First-principles data

HSE03 run on AuCu2I3 (gold copper iodide) (P3m1) finished: calculated widest DOS gap near the Fermi level EF = 1.573 eV, calculated occupied-unoccupied gap = 1.573 eV
HSE06@PBE run on MgZn5O6 (magnesium zinc oxide) (R3) finished: calculated widest DOS gap near the Fermi level EF = 2.973 eV, calculated occupied-unoccupied gap = 2.973 eV
SevenNet-l3i5+D3(BJ) (machine-learned potential) run on KSrCO3F (11-20) surface (P-6m2), 13.1 Å film finished: specific surface energy = 0.56 J m⁻²
PBE+rVV10L run on ordered Bi2Te2.5S0.5, two-dimensional crystal (remark: doubtful: it includes the strain energy of another functional's geometry) finished: mixing enthalpy ΔH_mix with respect to Bi2Te3 and Bi2S3 in the same 2D structure = 17.61 meV/atom